compound	space group	functional	result
Mo₂RuCu	Fm-3m	LDA	density of states N(E) averaged over approximately EF ± 0.2 eV 1.285 states/eV per atom; mean Fermi velocity ⟨vF⟩ 3.220 10⁵ m/s
Sc₃RhZn₂	P4/mmm	HSE06	density of states N(E) averaged over approximately EF ± 0.4 eV 0.480 states/eV per atom